Calculated properties

Task: estimate the r²SCAN result for LaCrTeO6 (space group P-31c) (+1.5% uniaxial strain along [11-20]).
Answer: lattice parameter c 10.36 angstrom, mass density 5.694 g/cc, average nearest-neighbor distance 1.995 angstrom, min. La–1NN distance 2.448 angstrom, longest La bond length in the first coordination shell 2.454 angstrom and mean ε_trans -0.551 %

Task: estimate the PBE+D3(BJ) result for CuSnO2 (space group P4mm) (remark: doubtful).
Answer: lattice parameter c 4.218 angstrom

Q: What does PBE give for hexagonal CoCu (space group P-6m2, no. 187) (+1.6% (10-10) biaxial strain)?
A: The lattice parameter c is 4.332 angstrom, the mass density is 8.683 g/cc, the average nearest-neighbor distance is 2.482 angstrom, the min. Cu–1NN distance is 2.482 angstrom, the longest Cu bond length in the first coordination shell is 2.611 angstrom and the lattice strain perpendicular to the (10-10) planes is -1.182 %.

Q: What does PBE+D3(BJ) give for monoclinic KLiH2O2 (space group C2, no. 5) (remark: doubtful)?
A: The lattice parameter c is 3.248 angstrom.

Task: estimate the PBE result for rhombohedral InGaO3 (space group R-3, no. 148) (-2.4% [1-100] uniaxial strain).
Answer: lattice parameter c 14.36 angstrom, mass density 6.741 g/cc, average nearest-neighbor distance 1.999 angstrom, min. O–1NN distance 1.962 angstrom and longest O bond length in the first coordination shell 2.316 angstrom

Q: What does r²SCAN give for tetragonal ThGeSe (space group I4/mmm, no. 139) (-1.2% [100] uniaxial strain)?
A: The lattice parameter c is 17.70 angstrom, the mass density is 8.806 g/cc, the average nearest-neighbor distance is 2.971 angstrom, the min. Th–1NN distance is 3.027 angstrom, the longest Th bond length in the first coordination shell is 3.171 angstrom and the mean ε_trans is 0.328 %.
In the lab, unstrained ThGeSe (P4/nmm) shows a density of 8.91 g/cm³ (from X-ray cell).

Q: What does LDA give for Hf2GeSiO8 (space group I-4) (remark: doubtful)?
A: The lattice parameter c is 10.33 angstrom and the avg. NN distance at the Hf site (8 neighbors) is 2.165 angstrom.

Task: estimate the PBEsol result for KCoNiIn9 (space group P-6m2) (+1.2% biaxial strain in the (10-10) plane).
Answer: lattice parameter c 4.319 angstrom, mass density 7.039 g/cc, average nearest-neighbor distance 2.777 angstrom, min. In–1NN distance 2.494 angstrom, longest In bond length in the first coordination shell 3.267 angstrom and lattice strain perpendicular to the (10-10) planes -0.893 %

Q: What does PBE give for tetragonal Ni2AlSb (space group P4mm, no. 99) (+3% (100) biaxial strain)?
A: The lattice parameter c is 5.270 angstrom, the mass density is 7.311 g/cc, the average nearest-neighbor distance is 2.494 angstrom, the min. Al–1NN distance is 2.421 angstrom, the longest Al bond length in the first coordination shell is 3.025 angstrom and the lattice strain perpendicular to the (100) planes is -5.102 %.

Q: What does PBE give for Mn2GaAl (space group Pmmm) (no spin) (remark: doubtful)?
A: The lattice parameter c is 5.783 angstrom.

Task: estimate the PBEsol result for 8H-silicon carbide (-1.5% (10-10) biaxial strain).
Answer: lattice parameter c 19.85 angstrom, mass density 3.296 g/cc, average nearest-neighbor distance 1.868 angstrom, min. Si–1NN distance 1.866 angstrom, longest Si bond length in the first coordination shell 1.882 angstrom and lattice strain perpendicular to the (10-10) planes 0.552 %
Experiment gives unstrained SiC (6H, P63mc) a density of 3.217 g/cm³ (X-ray). Experiment gives unstrained SiC (8H1 (ccch stacking), P63mc) a = 3.079, c = 20.147 Å.

Task: estimate the r²SCAN result for rhombohedral CdIn4As4S (space group R3m, no. 160) (+1% (10-10) biaxial strain).
Answer: lattice parameter c 53.02 angstrom, mass density 5.299 g/cc, average nearest-neighbor distance 2.609 angstrom, min. As–1NN distance 2.621 angstrom, longest As bond length in the first coordination shell 2.678 angstrom and lattice strain perpendicular to the (10-10) planes -0.777 %

Q: What does PBEsol give for NbSiC2 (space group P3m1) (remark: doubtful)?
A: The lattice parameter c is 10.92 angstrom.

Task: estimate the r²SCAN result for rhombohedral Hf3Zr2N5 (space group R-3m, no. 166) (+1% [1-100] uniaxial strain).
Answer: lattice parameter c 39.36 angstrom, mass density 11.11 g/cc, average nearest-neighbor distance 2.248 angstrom, min. Zr–1NN distance 2.313 angstrom, longest Zr bond length in the first coordination shell 2.332 angstrom and mean ε_trans -0.283 %

Q: What does PBEsol give for rhombohedral Mn2NiCdSb2 (space group R3m, no. 160) (-1% (10-10) biaxial strain)?
A: The lattice parameter c is 25.84 angstrom, the mass density is 7.324 g/cc, the average nearest-neighbor distance is 2.561 angstrom, the min. Sb–1NN distance is 2.466 angstrom, the longest Sb bond length in the first coordination shell is 2.968 angstrom and the lattice strain perpendicular to the (10-10) planes is 1.234 %.

Q: What does PBEsol give for tetragonal LiAgSe (space group P4/nmm, no. 129) (-2% (001) biaxial strain) (remark: doubtful: the k-mesh, or the interpolation on it, may be too coarse)?
A: The lattice parameter c is 6.634 angstrom, the mass density is 6.368 g/cc, the average nearest-neighbor distance is 2.590 angstrom, the min. Ag–1NN distance is 2.701 angstrom, the longest Ag bond length in the first coordination shell is 3.028 angstrom and the lattice strain perpendicular to the (001) planes is 1.757 %.